Computed values

an interstitial N2 molecule in amorphous In-Zn oxide (In:Zn = 1:1), Fermi level at the conduction band minimum, against N2 gas by r²SCAN (remark: a learned potential made the glass; not checked against measurements; without dispersion) => site-to-site standard deviation of the formation energy E_f in the 0 charge state (sites beside voids) 0.50 eV
gas-phase reaction GaCl2(NHiPr) → GaHCl2 + HN=CMe2 by CCSD(T)//PBE0-D3(BJ) (remark: not checked against measurements) => ΔH‡ (298 K), one step 148.3 kJ/mol
amorphous In-Ga-Zn oxide (In:Ga:Zn = 3:1:2), In atom (neighbours O at 2.05, 2.22, 2.33, 2.44 and 2.63 Å; H at 1.70 Å; nearest metal Zn at 3.05 Å; 1.7 Å from the defect) at interstitial H (charge -1; as H on metal; nearest metals In at 1.7 Å, Ga at 1.9 Å, Zn at 2.9 Å, Ga at 3.0 Å and Ga at 3.2 Å) by LAK on r²SCAN geometries (remark: such values missed their lab check, which had only other elements; a learned potential made the glass; usually not the lowest form at this charge) => ¹¹⁵In quadrupolar coupling constant C_Q -571 MHz, η (EFG) 0.28
N-doped amorphous In-Ga-O (one N_O, In:Ga = 1:1), at an O site originally bonded to Ga at 1.88 Å, Ga at 1.90 Å, In at 2.18 Å, Fermi level at the conduction band minimum, against ½N2 and ½O2 by HSE06 (remark: a learned potential made the glass; not checked against measurements, and a related check on crystals missed; a single hole may be bound too weakly; one site in one model; may include the glass's own relaxation) => defect formation energy, q = 0 4.59 eV
uncovered (111) face of rhodium, N atom (in C6H18HfN3; bonded to 2 C and Hf, and to Rh of the surface; one of 2 alike) of the adsorbed product of the step Hf(NMe2)4 → Hf(NMe2)3* + NMe2*, coverage 1.01 per nm² by r²SCAN ΔSCF on r²SCAN+rVV10 geometries (remark: its lab check passed, but had no case like this; the product may have lower forms) => E_B(N 1s) (E_F = 0, calibrated to one experimental line) 398.48 eV
amorphous InGaZnO₄, Ga atom (bonded to 4 O; 3.85 Å from the defect) at an O vacancy holding one H (charge +1; as H on metal; the missing O was bonded to 2 Ga and 1 Zn; nearest metals Ga at 1.8 Å, Zn at 1.8 Å, Ga at 2.9 Å, Zn at 3.8 Å and Ga at 3.9 Å) by r²SCAN (remark: not checked against measurements; a learned potential made the glass; without the cell's charged background, about 0.2 eV higher per unit of positive charge; with the core hole its sign may differ) => initial-state contribution to the Ga 1s binding energy shift from the average over Ga atoms in the defect-free film 0.14 eV, initial-state Ga 1s core-level binding energy shift relative to the same atom in the defect-free structure -0.06 eV
process HF + SnH₃(GeH₃) → GeH₃F + SnH₄ in the aqueous phase, undissociated molecules at 1 mol/L in pure water, no explicit solvent by r²SCAN-D4/SMD//B3LYP-D4 (remark: checked against only a few measurements; the continuum hydrates HF too weakly) => G(products) − G(reactants) at 25 °C -12.2 kJ/mol
a Ge dangling bond (backed by three Ge) near the interface of GeO2 on Ge(001), 0.9 Å into the Ge from interface 1, total charge +1, reaction: Ge-H + H in a bond of the channel → bare Ge + H2 by HISS (remark: one path at one site in one model; an end point may not be fully relaxed; the reactants have a lower arrangement; not checked against measurements) => energy of the initial state with respect to a lone neutral dangling bond, a free H₂ molecule and a hole at the Ge VBM 0.06 eV
gas-phase reaction Ta((CH3)3CN)(N(CH3)2)3 → Ta(CH3C(CH3)N)(N(CH3)2)3 + CH3 by ωB97M(2)//PBE0-D3(BJ) (remark: not checked against measurements) => enthalpy change for the reaction at 298 K 325.3 kJ/mol
Ge atom occupying an Ta site in amorphous Ru₅₀Ta₅₀, mean over sites by r²SCAN (remark: a learned potential made the glass) => net atomic charge of Ge from Bader analysis -0.30 e, Bader region volume of the Ge atom 15.5 Å³, atomic magnetic moment of Ge 0.0 μB, minimum interatomic distance to Ge 2.52 Å
MgAg2Cd (Fm-3m), r2SCAN structure by r²SCAN + Boltzmann transport with a constant mean free path (remark: this method missed its lab check) => ordinary Hall effect (OHE) coefficient at 295 K (weak field, negative for electrons) 0.598 ×10⁻¹⁰ m³/C
clean (0001) facet of Ru, reaction HfCpCl3 → C5H4Cl3Hf* + H* (by C-H scission; HfCpCl3 = trichloro(cyclopentadienyl)hafnium) at a full inhibitor layer of acetylacetone (enol) (bound by Hacac → C5H7O2* + ½ H2; 2.5 per nm²), 1.57 nm² cell, gas at 10 Pa by transition-state theory on r²SCAN+rVV10 (remark: not checked against measurements; assumes that the H is carried off; the inhibitors move aside, over an unknown barrier; with estimated vibrations) => log10 of the net turnover frequency in s⁻¹ at 150 °C, neglecting competing reactions 3.2, log10 of the net turnover frequency in s⁻¹ at 250 °C, neglecting competing reactions 2.2, log10 of the net turnover frequency in s⁻¹ at 350 °C, neglecting competing reactions 1.6
amorphous SiO₂ surface with OH at an areal density of 4.1 nm⁻², surface O atom (bonded to Si, and to Hf of the adsorbate; 0.6 Å below the adsorbate-free surface's top heavy atom) beside reacted HfCp(NMe2)3 (turned into C11H24HfN3 (with H from the slab, on O)), coverage 0.69 per nm² by HSE06 ΔSCF on r²SCAN+rVV10 geometries (remark: its lab check passed, but had no case like this; one small patch, and a learned potential made the glass; the surface is metastable, as it has a lower form; other products may be lower) => binding energy E_b of the oxygen 1s level with respect to the vacuum level of the surface without adsorbates (calibrated to one measured line) 536.26 eV, XPS chemical shift of O 1s from the substrate component -1.91 eV
individual W adatom on Mo(110) at +3% (tensile) in-plane biaxial strain by RPBE (remark: the same calculation in r2SCAN+rVV10 missed its lab check on metal adatoms) => energy of adsorption from the free atom (negative for stable adsorption) -6.185 eV
aqueous-phase scission of the germanium–tin bond in GeH₂(OH)-SnH₃ (a molecular model for GeSn) by the OH⁻ ion, 3 further explicit waters, etchant at 1 mol/L, direct path with no adduct by ωB97M-V/SMD//B3LYP-D4 (remark: this method missed its lab check) => Gibbs energy change ΔG for forming the prereaction complex from the separated reactants at 25 °C 16.8 kJ/mol, ΔG(separated reactants → TS1) at 25 °C for Ge–Sn cleavage with Ge–O formation and H transfer 77.1 kJ/mol, relative Gibbs energy ΔG of the intermediate (bond cleaved, incoming group bound to the central atom, 25 °C, separated reactants as zero) 22.3 kJ/mol, free energy of the hydrogen-transfer transition state TS2 with respect to the isolated reactants at 25 °C 76.0 kJ/mol, free energy of the product complex with respect to the isolated reactants at 25 °C 17.0 kJ/mol
clean (110) facet of W, tetrakis(dimethylamido)hafnium adsorbed on a full inhibitor layer of thiophene (bound by thiophene → C4H4S*; 2.7 per nm²), 1.48 nm² cell by transition-state theory on rev-vdW-DF2//r²SCAN+rVV10 (remark: not checked against measurements; with estimated vibrations) => Arrhenius desorption activation energy of the intact molecule at 250 °C 0.73 eV, log10 of the first-order rate constant for molecular desorption in s⁻¹ at 150 °C 10.3, log10 of the first-order rate constant for molecular desorption in s⁻¹ at 250 °C 12.0
GaP (F-43m), antiphase boundary on (110), after sliding sideways from the ideal structure, with 10×10²⁰ free holes per cm³ by r²SCAN (remark: not checked against measurements) => fault energy per unit area 464 mJ/m²
gaseous SeH(SH), name: hydrido(sulfanyl)selenium by ωB97X-D3(BJ) => E_ZPE 0.480 eV
InGaZnO4 (R3m) with Ce on 25% of the In sites (3.1×10²¹ cm⁻³), crystal with Ga and Zn in separate layers, periodic array of neutral dopants, at the undoped r2SCAN lattice, no spin-orbit coupling by HSE06 on r²SCAN geometries (remark: not checked against measurements) => theoretical average majority-spin in-gap impurity band energy relative to the VBM 3.07 eV, theoretical in-gap impurity band minimum above the VBM (majority spin) 3.04 eV, theoretical upper edge of the majority-spin impurity band in the gap, measured from the valence band maximum 3.08 eV, degree of filling of the spin-majority impurity band in the forbidden gap 100 %, Ce-projected weight of the in-gap impurity band (majority spin) 99 %, weight of the majority-spin in-gap impurity band on the neighbors of Ce 0.0 %
Rh on Pd's site in amorphous Pd80Si20, mean over sites by RPBE on r²SCAN geometries (remark: the same calculation in r2SCAN missed its lab check; a learned potential made the glass; other atoms move most in some hops; some hops don't start from their lowest state; some hops differ from the host atom's; only 2 sites gave a value; sites were chosen for an easy hop of the host's atom) => activation energy of the vacancy hop relative to that of Pd itself (difference in barriers minus vacancy binding) 0.05 eV
IrSi (Pnma), (110) surface, outer planes as cut: Ir2/Si/Si/Ir2 at depths of 0.0/0.5/0.9/1.4 Å, axes: 5.6 × 3.3 × 6.3 Å by rev-vdW-DF2 (remark: not checked against measurements) => E_surf (at mid-range chemical potentials) 2.56 J/m², E_surf (Si-poor limit) 2.41 J/m², E_surf (Si-rich limit) 2.71 J/m²
ZrSi2-type LuGe₂ by r²SCAN (remark: not checked against measurements) => ballistic conductance per unit area across the (111) plane 0.635 ×10¹⁵ S/m², orientation-averaged ballistic conductance per unit area 0.580 ×10¹⁵ S/m²
Si₂O≡Si• centre near the interface of SiO₂ on Si₀.₇₅Ge₀.₂₅(001) pseudomorphically strained to Si, 0.8 Å into the Si0.75Ge0.25 from interface 2 by TASK (remark: one site in one model; one charge is only metastable; the same calculation in HSE06 failed its lab check on Si and SiC) => E_t − E_v (0/-1), Si₀.₇₅Ge₀.₂₅ 1.04 eV
an isolated pair of neutral P and Sr atoms, lowest electronic state found, head-on collision, by centre-of-mass energy by scalar-relativistic Hartree-Fock (remark: not checked against measurements) => minimum internuclear distance at a collision energy of 1 eV 2.296 Å, minimum internuclear distance at a collision energy of 3 eV 2.057 Å, minimum internuclear distance at a collision energy of 10 eV 1.685 Å, minimum internuclear distance at a collision energy of 30 eV 1.362 Å, minimum internuclear distance at a collision energy of 100 eV 1.056 Å, minimum internuclear distance at a collision energy of 300 eV 0.771 Å